Calculated properties

When Fm-3m Ca(110) on P-4m2 InGaSb2(100) [zincblende (110)] is calculated with r2SCAN+rVV10 (remark: this method failed a lab check: work of separation), the W_sep is 1.87 J m-2.
We ran r2SCAN+rVV10 on Fm-3m TiN(100) on Pm-3m TiRu(100) and found that its W_sep is 4.75 J m-2, its shortest distance across the interface is 2.00 Å and its contact potential difference Φ(TiN) − Φ(TiRu) is -1.12 eV.
When Na2S(111) [Fm-3m] on a Na2Te(111) [Fm-3m] substrate is calculated with r2SCAN+rVV10, the W_sep is 0.268 J m-2, the shortest distance across the interface is 2.85 Å and the interface dipole barrier is -0.766 eV.
We ran r2SCAN+rVV10 on Pt3Ge2(100) [Pnma] on a Cu(110) [Fm-3m] substrate and found that its W_sep is 3.59 J m-2, its shortest distance across the interface is 2.55 Å and its contact potential difference Φ(Pt3Ge2) − Φ(Cu) is 0.518 eV.
When HfH2(112) [I4/mmm] on a ZnS(110) [F-43m] substrate, fit 2 is calculated with r2SCAN+rVV10 (remark: this method failed a lab check: work of separation), the W_sep is 1.44 J m-2.
We ran r2SCAN+rVV10 on Al2O3(100) [C2/m] on a HfO2(001) [P4_2/nmc] substrate and found that its W_sep is 0.473 J m-2, its shortest distance across the interface is 1.95 Å and its interface dipole barrier is 0.0691 eV.
We ran r2SCAN+rVV10 on Pd2B(101) [Pnnm] on a MgO(100) [Fm-3m] substrate, fit 2 (remark: this method failed a lab check: work of separation) and found that its W_sep is 0.896 J m-2.
When Fm-3m PbF2(111) on R-3m KSmS2(0001) is calculated with r2SCAN+rVV10, the W_sep is 0.347 J m-2, the shortest distance across the interface is 2.68 Å and the interface dipole barrier is 1.75 eV.